| Formula | Symmetry | System | experimental value | Functional | Workfunction [eV] |
|---|---|---|---|---|---|
| (012) orthorhombic Sc2B3C surface | Pmma | - | - | r2SCAN | 3.78 |
| (101) orthorhombic Ti6InGa surface | Cmmm | - | - | r2SCAN | 3.84 |
| (010) orthorhombic BaIrO2 surface | Cmcm | - | - | r2SCAN | 1.94 |
| Ba2Gd5Sb3Te4 | I4/mmm | (001) surface | - | r2SCAN | 1.62 |
| (101) orthorhombic AcCu3 surface | Pnma | - | - | r2SCAN+rVV10 | 2.40 |
| Nb2Re | I4/mmm | (102) surface | - | r2SCAN | 4.02 |
| (100) cubic Ir2As surface | Fm-3m | - | - | r2SCAN+rVV10 | 5.13 |
| CrB | Cmcm | (111) surface | CrB (Cmcm): work function = 3.03 eV (298 K) | r2SCAN | 5.04 |
| (105) tetragonal Fe2Co surface | I4/mmm | - | - | r2SCAN | 4.40 |
| Nb3Mo2Ge3C | P63/mcm | (10-10) surface | - | r2SCAN | 4.77 |
| (0001) hexagonal FeWN2 surface | P6_3/mmc | - | - | r2SCAN | 3.58 |
| (100) orthorhombic ZrAl2 surface | Cmmm | - | - | r2SCAN | 4.13 |